HfCl4 adsorbed on bare Si0.5Ge0.5(100), with buckled dimers (p(2×2)), coverage 0.82 per nm², intact by r2SCAN+rVV10 (remark: one random arrangement of the alloy) -> net QTAIM charge of the adsorbate -0.30 e, adsorption-induced vacuum level shift 0.28 eV
SiF/PtSi(011), Si-terminated (axes b < a < c), 1.58 nm² surface supercell by rev-vdW-DF2 (remark: the surface itself rearranges) -> work function for an areal density of 10.8 adsorbates per nm² 6.40 eV, mean atoms-in-molecules (Bader) net charge per adsorbate at 10.8 per square nanometre 0.21 e
amorphous InGaZnO₄ with 6.9 OH/nm², reaction O-[C3H9Si]* + Hf(NMe2)4 → O-Hf(NMe2)3* + [C3H9Si]NMe2 (Hf(NMe2)4 = tetrakis(dimethylamido)hafnium) at a full inhibitor layer of (dimethylamino)trimethylsilane (bound by SiMe3(NMe2) + H* → SiC3H9* + C2H7N; 3.4 per nm²), less one molecule per cell,, 1.16 nm² supercell, gas pressure 10 Pa by transition-state theory on r2SCAN+rVV10 (remark: not checked against measurements; one patch of a glass that a learned potential made; the slab has a lower form; with estimated vibrations) -> log10 of the net rate per site in s⁻¹ at 150 °C, ignoring competing reactions -27.4, log10 of the net rate per site in s⁻¹ at 250 °C, ignoring competing reactions -23.4, log10 of the net rate per site in s⁻¹ at 350 °C, ignoring competing reactions -20.7
Si₄O₅N₂-on-silicon system with (001) substrate orientation, O atom (bonded to 2 Si at 1.62 to 1.64 Å with an angle of 123°; 0.4 Å from the defect's centre; 1.4 Å into the amorphous Si4O5N2 from the interface) at an N vacancy (charge 0; spin moment 1 μB; 1.0 Å into the amorphous Si4O5N2 from the interface) in a stack by PBEsol ΔSCF on HSE06 geometries (remark: atoms' shifts narrowly missed their lab check; one small model of the interface; the mean of any spin-split line; atoms move off their sites) -> O 1s binding energy shift relative to the average inside the defect-free amorphous Si₄O₅N₂ -0.33 eV
displacement of 3 H₂O from [Co(H₂O)₆]²⁺(aq) by C₄H₁₃N₃(aq) to form [Co(C₄H₁₃N₃)(H₂O)₃]²⁺(aq), ligand, in any protonation state: diethylenetriamine by r2SCAN-D4/SMD//B3LYP-D4 with 12 explicit outer waters (remark: the same calculation in ωB97M-V/SMD missed its lab check; the method's mean absolute error on like measurements is 1.9 log units) -> log stability constant (log₁₀ K) at 25 °C 12.9
Rh(111) surface reaction Rh(acac)3* → Rh(CH₃C(O)CHC(CH₂)O)(acac)2* + H*, acac: acetylacetonate by optB88-vdW//rev-vdW-DF2 (remark: the same calculation in rev-vdW-DF2 missed its lab check) -> transition-state energy relative to the adsorbed reactant 0.50 eV, transition-state energy relative to the gas-phase reactant -2.02 eV
clean (110) surface of InP following HCl adsorption to a coverage of 2.0 molecules/nm², reaction HCl(g) → HCl(surface, split or whole), surface unit cell of 1.47 nm² by rev-vdW-DF2//r2SCAN+rVV10 (remark: r2SCAN+rVV10 missed its lab check on metals) -> average reaction energy from zero to this coverage -1.47 eV, interval-averaged reaction energy (coverage from 0.7/nm² to the current coverage) -1.52 eV
Cu₂O(100) with 5.6 bridging OH/nm² (model of native copper oxide), reaction O-[C3H9Si]* + MoCl5 → O-MoCl4* + [C3H9Si]Cl at a full inhibitor layer of (dimethylamino)trimethylsilane (bound by SiMe3(NMe2) + H* → SiC3H9* + C2H7N; 2.8 per nm²), 1.43 nm² surface unit cell by r2SCAN+rVV10 (remark: an unconfirmed saddle) -> Si–Cl distance of the forming or breaking bond in the activated complex 2.36 angstrom, Mo–O distance of the forming or breaking bond in the activated complex 2.03 angstrom, Si–O distance of the forming or breaking bond in the activated complex 2.07 angstrom, Mo–Cl distance of the forming or breaking bond in the activated complex 2.43 angstrom
GaN, Hg-on-Ga substitution (HgGa), most stable geometry for each charge state by DD-r2SCAN (remark: not checked against measurements) -> lowest eigenvalue of the elastic dipole tensor in charge state -1, with the Fermi level at the VBM (positive for lattice expansion) 11.7 eV, second-largest principal value of the elastic dipole tensor Pij at q = -1 with the Fermi level at the valence band edge (positive sign for expansion) 11.7 eV, P1 in the -1 charge state for EF = Ev (elastic dipole principal values ordered P1 ≥ P2 ≥ P3, positive for dilatation of the crystal) 15.5 eV
wurtzite GaN alloyed with Ca and Hf at 8.33% and 8.33% of the cation sites, respectively, cell and ions relaxed to zero stress, single Ga₄₀Ca₄Hf₄N₄₈ SQS cell by HSE06 hybrid DFT (remark: the same calculation in r2SCAN+rVV10 missed its lab check) -> εxx^∞ (x ⊥ c) 5.27, ion-clamped dielectric constant parallel to c 5.43
clean Ru(0001) surface, reaction Hf(OtBu)4 → Hf(OtBu)3* + OtBu* (Hf(OtBu)4 = tetrakis(tert-butoxo)hafnium) at a full inhibitor layer of bis(dimethylamino)dimethylsilane (bound by SiMe2(NMe2)2 → SiC6H17N2* + ½ H2; 1.9 per nm²), less one molecule per cell,, 1.57 nm² surface unit cell by rev-vdW-DF2//r2SCAN+rVV10 (remark: not checked against measurements) -> transition-state energy relative to the separated reactants 1.85 eV, energy barrier with respect to the adsorbed state 3.05 eV, shift of the transition-state energy by the inhibitor, inhibited less uninhibited surface, each at its best site 3.51 eV
*Mo(HI)(NH)I₃ → *Mo(NH)I₃ + *HI on β-Mo₂N(001) (Mo/N-terminated) by harmonic transition-state theory on optB88-vdW//rev-vdW-DF2 (remark: the same calculation in rev-vdW-DF2 missed its lab check on barriers; the program warned about an electronic state; only an estimate, as no saddle converged) -> log10 of the forward rate constant in s⁻¹ at 200 °C 10.4, log10 of the forward rate constant in s⁻¹ at 300 °C 10.7, log10 of the forward rate constant in s⁻¹ at 400 °C 10.9, log10 kb (s⁻¹ per site, unit coverages) at 300 °C 7.3
HfO2 (Pca21), interstitial Na by r2SCAN with HSE06 band edges (remark: the carriers may be the host's own; a lower state may be missing; a further charge may be stable) -> stable dopant charge state q (the only one) 1 e
otherwise hydrogen-terminated GaN(0001) surface with one substitutional aluminum atom on the nearest same-sublattice top-layer site not bonded to the reaction site, reaction CH3* + H* → CH4(g) (recombinative desorption) at two neighbouring top atoms (Ga-CH3 and Ga-H), θ(H) = 3/4, in-plane cell area 1.05 nm² by HSE06-D3(BJ)//r2SCAN+rVV10 (remark: r2SCAN+rVV10 missed its lab check on barriers) -> E_act 2.62 eV, ΔE‡_rev (adsorbed products) 0.55 eV
aniline adsorbed on amorphous SiO2 with 4.1 F per nm², molecularly adsorbed at 0.69 per nm² by r2SCAN+rVV10 (remark: one small patch, and a learned potential made the glass; the surface is metastable, as it has a lower form) -> minimum nonbonded H(ads)···F(surf) distance 2.29 angstrom
a-InGaZnO (In:Ga:Zn = 3:1:1), O atom (bonded to 3 In; 3.40 Å from the defect) at interstitial H (charge -1; as H on metal; nearest metals In at 1.8 Å, Ga at 1.8 Å, In at 3.1 Å, Ga at 3.1 Å and In at 3.4 Å) by HSE06 on r2SCAN geometries (remark: such values missed their lab check; a learned potential made the glass; usually not the lowest form at this charge) -> ¹⁷O quadrupole coupling constant (C_Q) 5.86 MHz
reaction [Ru(C₂H₇O₇P₂)(H₂O)₅]²⁺ ⇌ [Ru(C₂H₆O₇P₂)(H₂O)₄]⁺ + H₂O + H⁺ in aqueous solution, ligand, in any protonation state: 1-hydroxyethane-1,1-diphosphonate by r2SCAN-D4/SMD//B3LYP-D4 with 12 explicit outer waters (remark: the same calculation in ωB97M-V/SMD missed its lab check; the method's mean absolute error on like measurements is 2.6 log units) -> acid dissociation exponent at 25 °C -3.0
hydroxylated monoclinic ZrO2(-111), with 4.5 bridging OH per nm², reaction O-H* + butanal → O-(butanal·H)*, 1.33 nm² cell, gas at 10 Pa by transition-state theory on rev-vdW-DF2//r2SCAN+rVV10 (remark: this method missed its lab check on sticking probabilities; includes a rearrangement of the surface; the product can fall back, so it assumes a further step that takes 1 s) -> log10 of the net rate per site in s⁻¹ at 150 °C, ignoring competing reactions -10.6, log10 of the net rate per site in s⁻¹ at 250 °C, ignoring competing reactions -11.4, log10 of the net rate per site in s⁻¹ at 350 °C, ignoring competing reactions -12.0, log10 of the net rate per site in s⁻¹ at 450 °C, ignoring competing reactions -12.4
aqueous conversion of [CeCl(H2O)7]³⁺ (square antiprismatic, singlet) to [CeCl(H2O)8]³⁺ (tricapped trigonal prismatic, singlet), stoichiometry completed with H₂O(l) by ωB97M-V/SMD//B3LYP-D4 with no outer waters (remark: not checked against measurements) -> standard-state Gibbs free energy change (25 °C) -1.7 kJ mol⁻¹
amorphous In-Ga-Zn oxide (In:Ga:Zn = 2:1:2), O atom (bonded to 1 In and 3 Ga; 2.80 Å from the defect) at an O vacancy holding one H (charge -1; as H on metal; the missing O was bonded to 1 In, 1 Ga and 1 Zn; nearest metals Ga at 1.9 Å, Zn at 1.9 Å, In at 2.2 Å, In at 3.5 Å and Ga at 3.5 Å) by r2SCAN meta-GGA (remark: such values missed their lab check; a learned potential made the glass; it may ionize in a larger cell; metals trap two of the electrons, and in HSE06 such forms are almost never as stable as charge +1) -> ¹⁷O quadrupole coupling constant (C_Q) 1.75 MHz, electric-field-gradient (EFG) asymmetry η 0.83
clean TiN(100) surface, reaction ethanedithiol → C2H5S2* + H* (by S-H scission, with the H going to the surface's N; ethanedithiol = 1,2-ethanedithiol), 1.16 nm² surface unit cell by optB88-vdW//r2SCAN+rVV10 (remark: r2SCAN+rVV10 missed its lab check on barriers; its electronic state is in doubt) -> energy barrier with respect to the adsorbed state 0.23 eV
gaseous MoBr2(CO)2, name: dibromodicarbonylmolybdenum by PBE0-D3(BJ)//ωB97X-D3(BJ) (remark: the singlet is spin-contaminated, so the true gap is probably about twice this) -> ΔE_elec(singlet − triplet) 0.20 eV
gas-phase reaction PtO(OH)⁻ → PtO + OH⁻ by ωB97M-V//ωB97X-D3(BJ) (remark: not checked against measurements) -> 0 K dissociation energy 4.54 eV
a-InGaZnO (In:Ga:Zn = 2:1:1), In atom (bonded to 5 O; to 6 O without the defect; 2.43 Å from the defect) at an O vacancy (charge +2; the missing O was bonded to 3 In and 1 Zn; nearest metals In at 2.1 Å, In at 2.4 Å, Zn at 2.5 Å, In at 2.8 Å and Zn at 3.1 Å) by r2SCAN meta-GGA (remark: such values missed their lab check, which had only other elements; a learned potential made the glass; includes a lasting rearrangement of the glass; the sign means little, as η is near 1) -> ¹¹⁵In quadrupole coupling C_Q (eQV_zz/h) 323 MHz, electric-field-gradient (EFG) asymmetry η 0.93